DFT results

ordered Si0.5Sn0.5 (space group R3m, no. 160), neutral missing Si atom (next to 1 Si and 3 Sn), 32-atom cell by PW91 -> density of states within about 0.4 eV of the Fermi level 0.208 states/eV per atom
B2 CoTi, (110) facet, 4.2 Å film by DFT (r2SCAN) (remark: doubtful) -> density of states within about 0.2 eV of the Fermi level 0.722 states/eV per atom, spin polarisation near the Fermi level 19.50 %, largest spin moment on one atom 1.049 μB